## Sc₂MnZn₆ (space group P3̄m1, #164)
DFT (r2SCAN) results
shortest Mn–Zn bond length: 2.53 angstrom
shortest Sc–Zn bond length: 2.96 angstrom

## La₁₂Y₆Sc (space group R3̄, #148)
DFT (r2SCAN) results
average La Bader charge: -0.06 e
average Y Bader charge: 0.16 e
average Sc Bader charge: -0.22 e

## Y₃Ag₄AsS₈ (space group R3̄m, #166)
DFT (r2SCAN) results
C11: 131 GPa
C12: 56.2 GPa
C13: 50.7 GPa
C33: 83.6 GPa
C44: 6.3 GPa
C14: 2.5 GPa

## Nd₄Sb₃ (space group I4̄3d, #220)
r2SCAN+rVV10 results
σ_abs/V for a small spherical nanoparticle in water at λ = 400–700 nm: 15 μm²/μm³
σ_abs/V for a small spherical nanoparticle in water at λ = 700–1350 nm: 8.9 μm²/μm³

## Sr2NiCuSb2 (space group P-6m2)
r2SCAN+rVV10 results
n(Ni 3d) per atom summed over filled states: 9.1
nickel 3d band centre (filled states only, Fermi level at zero): -1.04 eV
n(Cu 3d) per atom summed over filled states: 9.8
copper 3d band centre (filled states only, Fermi level at zero): -2.93 eV
n(Sb 5s) per atom summed over filled states: 1.7
antimony 5s band centre (filled states only, Fermi level at zero): -9.42 eV

## C₉H₁₃ClCuN₂O₃ (space group P2₁, #4)
r2SCAN+rVV10 results
electron effective mass along [101̄]: 2.9 m0

## AuAlSn (space group C2/m, #12)
DFT (r2SCAN) results
average Au Bader charge: -2.09 e
average Al Bader charge: 1.72 e
average Sn Bader charge: 0.37 e

## La₂AuGa₃ (space group Pmm2, #25)
DFT (r2SCAN) results
V/N: 24 Å³ per atom